formula, case, method, B–C distance (center to ligand) [Å], B–N separation [Å], C–B–C angle [degrees], smallest angle subtended at boron by its carbon and nitrogen neighbours [degrees], largest C–B–N bond angle [degrees]
gaseous BMe2(NiPr2), name: (diisopropylamino)dimethylborane, ωB97X-D3(BJ), 1.599, 1.410, 115, 120, 125